According to PBEsol on HSE06 geometries, an Y–H defect pair (Y_Zr–Hᵢ) in monoclinic ZrO₂ (charge +1, spin 1/2, about C1 symmetry, nucleus: Zr with 7 O at 2.06 to 2.31 Å, 2.13 Å from the atom with the most spin) (remark: a lower, rearranged state exists; the isotropic part lacks core polarization) has a ⁹¹Zr anisotropic hyperfine coupling constant b (A∥ = a + 2b) of 0.24 MHz. At the DD-PBE0 on HSE06 geometries level, Zn on Hf's site in HfZrO4 (space group Pc) (polar orthorhombic phase, Hf and Zr in alternate (001) planes, charge -1, spin 1/2, about C1 symmetry, nucleus: Zr with 7 O at 2.01 to 2.28 Å, 2.28 Å from the atom with the most spin) (remark: this charge is never the stable one; the isotropic part lacks core polarization) shows a ⁹¹Zr anisotropic hyperfine coupling constant b (A∥ = a + 2b) of 0.22 MHz.